When Ru2FeSi in Fm-3m is calculated with r²SCAN, the magnetisation is 0.94 T and the spin polarisation at Fermi level is 80 %.
We ran r²SCAN on Ca2ScIrO6 in P21/c and found that its magnetisation is 0.20 T and its spin polarisation at Fermi level is -100 %.
We ran r2SCAN+U on AgCuNi2F8 in Cmmm and found that its magnetisation is 0.16 T.
We ran r²SCAN on La₆AsO₁₂ in R3̄, No. 148 and found that its magnetisation is 0.039 T and its spin polarisation at Fermi level is -98 %.
We ran r²SCAN on Np₅Ge₄ in P6₃/mcm, No. 193 and found that its magnetisation is 1.20 T and its spin polarisation at Fermi level is 39 %.
We ran r2SCAN+rVV10 on La₆As₄P in Cmcm, No. 63 and found that its magnetisation is 0.029 T and its spin polarisation at Fermi level is -2 %.
We ran r2SCAN+U on LiRaVF6 in C2 and found that its magnetisation is 0.17 T.
We ran r²SCAN on Fe5Al in C2/m and found that its magnetisation is 2.03 T and its spin polarisation at Fermi level is -47 %.
When ZrVPt₆ in P4/mmm, No. 123 is calculated with r²SCAN, the magnetisation is 0.15 T and the spin polarisation at Fermi level is 40 %.
When V₄MoFe₃ in Pmmm, No. 47 is calculated with r²SCAN, the magnetisation is 0.25 T and the spin polarisation at Fermi level is 21 %.
Measurements on Fe0.75Rh0.25 (alloy) find a saturation moment per atom of 2.39 μB (0 K). When Fe₃Rh in Fm3̄m, No. 225 is calculated with r²SCAN, the magnetisation is 2.22 T and the spin polarisation at Fermi level is -36 %.
When Li₂CrTiS₄ in P2/m, No. 10 is calculated with r²SCAN, the magnetisation is 0.18 T and the spin polarisation at Fermi level is -100 %.